Simulation summary

Fm-3m NdSe(100) on F-43m CdS(100) by r2SCAN+rVV10 (remark: this method failed a lab check: work of separation) -> work of separation 1.44 J/m²